DFT results

crystal; system; functional; remark; overall free-energy barrier ΔG‡ (25 °C, largest climb from the reactants or any earlier minimum) [kJ mol⁻¹]; log₁₀(k_TST/s⁻¹) per bond (25 °C, [etchant] = 1 M)
OH⁻ attack on a Zr(OH)₃-OZr(OH)₃ cluster representing ZrO₂ with Zr–O bond rupture in aqueous medium; 4 extra explicit H2O, [etchant] = 1 M, hydrolysis pathway; LC-ωPBE-D3(BJ)/SMD//B3LYP-D4; "this method missed its lab check; the metal has fewer neighbors than in many solids, so may react far more easily than its film; the metal may hold too few waters; ωB97M-V's barriers on metals are below measured ones; forms with a further bridge, which can be much lower, were left out"; 45.1; 4.9